Calculated properties

We ran PBEsol on TiCoAl5 [P4/mmm, tetragonal] (remark: without LO-TO splitting) and found that its highest Γ-point phonon frequency is 383 cm-1.
We ran sX-LDA on Cd5Sn3Se8 [R-3m, rhombohedral] and found that its calculated bandgap energy is 0.00 eV.
When CdZnGe [Cmcm] is calculated with LDA (remark: doubtful: this method may have relaxed the cell to another structure than the given one), the N(E) within ~0.2 eV of EF is 0.205 states/eV per atom.
We ran rVV10 on YClBr2 [C2/m, monoclinic] (+0.75% biaxial strain in the (001) plane) (remark: without LO-TO splitting) and found that its highest Γ-point phonon frequency is 252 cm-1.
When VSn3O8 [Immm, orthorhombic] is calculated with PBEsol, the formation energy from the elements is -1.87 eV per atom.
We ran WC on Zn2Hg2SeTe3 [P3m1, trigonal] (-2.4% biaxial strain in the (10-10) plane) and found that its calculated bandgap energy is 0.00 eV.
We ran rVV10 on WMoTe4 [R3m, rhombohedral] and found that its V/N is 26.7 Å³/atom.
We ran PBEsol+DMFT on BaSrMnTeO6 [F-43m] (remark: not the ground state) and found that its calculated bandgap energy is 2.30 eV.